Simulation summary

optB88-vdW//rev-vdW-DF2 predicts that adsorbed cyclo[CH2CH2CH2CH2CHCH] on the Si-terminated Mo5Si3(110) surface (remark: the same calculation in rev-vdW-DF2 missed its lab check on binding energies) has a harmonic-oscillator adsorption free energy at 10 Pa, 200 °C of -0.08 eV, a harmonic-oscillator adsorption free energy at 10 Pa, 300 °C of 0.20 eV and a harmonic-oscillator adsorption free energy at 10 Pa, 400 °C of 0.48 eV.
r2SCAN+rVV10//rev-vdW-DF2 gives Ru(dmbd)(CO)3 adsorbed on Ru/Si-terminated CsCl-type RuSi(110) (dmbd: 2,3-dimethylbutadiene) (remark: the same calculation in rev-vdW-DF2 missed its lab check on binding energies) a harmonic-oscillator adsorption free energy at 10 Pa, 200 °C of 0.34 eV, a harmonic-oscillator adsorption free energy at 10 Pa, 300 °C of 0.62 eV and a harmonic-oscillator adsorption free energy at 10 Pa, 400 °C of 0.89 eV.